DFT results

- amorphous Ga-Zn oxide (Ga:Zn = 2:1), O vacancy holding one H (charge +1): r2SCAN (remark: not checked against measurements; a learned potential made the glass; with the core hole its sign may differ; some sites include a lasting rearrangement of the glass) scatter (1σ) of the initial-state O 1s binding-energy shift (among 25 sites, each averaged over the O within 4 Å of the defect, relative to the same atoms without it) 0.15 eV
- amorphous phase of In-Ga-Zn-O with 4:1:1 cation stoichiometry, O vacancy holding one H (charge +1): r2SCAN (remark: not checked against measurements; a learned potential made the glass; with the core hole its sign may differ; some sites include a lasting rearrangement of the glass) scatter (1σ) of the initial-state O 1s binding-energy shift (among 21 sites, each averaged over the O within 4 Å of the defect, relative to the same atoms without it) 0.07 eV